Task: estimate the HSE06+D3(BJ) result for ordered Hf0.8Ti0.2S1.2Se0.8 in P3m1, No. 156 ([1-100] axis strained uniaxially by -1%).
Answer: atomic volume 21.4 A^3/atom

Task: estimate the DFT (PBEsol) result for ordered Ga0.75Al0.25P0.5As0.5 in Pmm2, No. 25 (remark: without LO-TO splitting).
Answer: highest phonon wavenumber at q = 0 (without LO–TO splitting) 419 cm-1

Task: estimate the DFT (PBEsol) result for Al3BN2Sb2 in Cm.
Answer: mean density of states in a window of roughly ±0.2 eV centred on EF 0.235 states/eV per atom

Task: estimate the DFT (PBEsol) result for ordered PdS0.5Se0.5 in P-4m2, No. 115.
Answer: c13 105.3 GPa, c33 225.0 GPa, c44 9.71 GPa, Poisson's ratio from the Hill-averaged bulk and shear moduli 0.427, polycrystalline P-wave velocity 4.285 km s⁻¹ and speed of sound (shear waves, polycrystal) 1.527 km s⁻¹

Task: estimate the r2SCAN+D3(BJ)-ATM result for HfZr2SnO8 in P-42m, No. 111 (remark: doubtful).
Answer: hole effective mass (harmonic mean over directions) 2.079 m0

Task: estimate the vdW-DF-cx result for ZrRh2 in Fd-3m, No. 227 (in the unit cell of ZrCo2).
Answer: mean density of states in a window of roughly ±0.2 eV centred on EF 0.851 states/eV per atom

Q: What does DFT (PBEsol) give for Ag2GeSn in P4/mmm?
A: The resistivity ρ at 300 K is 13.2 μΩ-cm.

Task: estimate the r2SCAN+SOC result for Lu2ZnC in P63/mmc, No. 194 (remark: doubtful: it includes the strain energy of another functional's geometry).
Answer: formation energy per atom -0.39 eV per atom

Task: estimate the HSE06+D3(BJ) result for SbOCl2Br in C2/m, No. 12.
Answer: lowest q = 0 optical phonon frequency ν_opt (minus sign if imaginary) 39.16 cm-1

Q: What does SevenNet-l3i5 (machine-learned potential) give for CsK2Ag2H5 in C2/m, No. 12 (in the unit cell of CsK2Na2H5)?
A: The lowest q = 0 optical phonon frequency ν_opt (minus sign if imaginary) is -474.5 cm-1.

Q: What does evGW0@r2SCAN give for ordered In0.5Al0.5P0.5As0.5 in Pmm2, No. 25?
A: The computed min. direct gap is 1.741 eV.

Q: What does DFT (PBEsol) give for Ga4SiO4 in I-4, No. 82?
A: The atomic volume is 15.6 A^3/atom.

Q: What does TPSS give for CaSO4 in I41/amd?
A: The computed band gap is 6.41 eV.

Q: What does DFT (PBEsol) give for Ag5ScF8 in C2/m?
A: The ΘD (elastic) is 141.7 K.

Task: estimate the hybrid DFT (HSE06) result for Hf2TaNbGe2 in Immm.
Answer: computed band gap 0.00 eV

Q: What does vdW-DF3-opt1 give for CsRbSr2P2 in P4mm?
A: The formation energy per atom is -0.81 eV per atom.